First-principles data

When random substitution of aluminum by zinc in aluminium (Al) (Fm-3m) (12.0 per 100 lattice sites) is calculated with r²SCAN on PBEsol geometries, the rough share of the projected density of states at the Fermi level (on Al) is 79 % and the rough share of the projected density of states at the Fermi level (on Zn) is 21 %.

We ran r²SCAN on PBEsol geometries on amorphous solid Ru36W54N10 (melt-quenched) (remark: a learned potential made the glass) and found that its rough share of the projected density of states at the Fermi level (on Ru) is 46 %, its rough share of the projected density of states at the Fermi level (on W) is 53 % and its rough share of the projected density of states at the Fermi level (on N) is 1 %.